Crystal, Symmetry, Case, Theory, Remark, Result, measured
rhombohedral graphite (C), -, "free-standing 2D crystal, layer count 4", r2SCAN, doubtful: it includes the strain energy of another functional's geometry, cleaving energy 0.08 J/m^2, -
Ga3InSb3As, Amm2, -, PBE, -, cell volume per atom 29.8 Å³ per atom, -
In4AlP4Sb, I-4, -, PBE0@PBE, -, calculated band gap Eg 2.16 eV, -
SnSiGe2, C2/m, "(001)-oriented surface, slab thickness 21.3 Å, H-passivated", PBE, -, nucleus-to-nucleus film thickness excluding hydrogen atoms 20.82 Å; minimum interatomic distance excluding H atoms 2.417 Å, -
Ga2O3, R-3, "(11-20) surface, 5.1 Å film", r2SCAN+D4, -, γ_surf 1.54 J/m^2, -
SnSi2, Imma, "(100)-oriented surface, slab thickness 8.1 Å, H-passivated", vdW-DF, doubtful: it includes the strain energy of another functional's geometry, excess energy per unit surface area vs. the bulk and free H2 molecules 0.070 J/m^2, -
Al3In5Te8, C2, -, PET-OMat-S (machine-learned potential), -, cell volume per atom 32.3 Å³ per atom, -
Al4GaAs3Sb2, Cm, "Si_Sb defect (site 1 of 2), substitution level 1/6", SCAN, doubtful: it includes the strain energy of another functional's geometry, substitutional energy 0.86 eV, -
TaLaO4, Cmc2_1, "Ru_Ta defect, substitution level 1/4", PBEsol, -, unit cell dimension a 3.909 Å; lattice parameter b 14.53 Å; unit-cell edge length c 5.569 Å; average distance from the impurity site to the 6 nearest atoms 1.950 Å; relative change in volume per atom -2.475 %, -
AlYO3, R-3c, -, optB88-vdW, doubtful: it includes the strain energy of another functional's geometry, enthalpy of formation -3.70 eV atom⁻¹, "AlYO3 (perovskite, Pnma): formation enthalpy = -1813.4 kJ/mol (298 K)"
Na2KAsO4, I-42m, "(100)-oriented surface, 14.3 Å thin film", r2SCAN, -, calculated direct band gap 3.902 eV, -
B2 AgLi, -, "(110)-oriented surface, 9.0 Å thin film", revPBE, -, workfunction 3.38 eV, -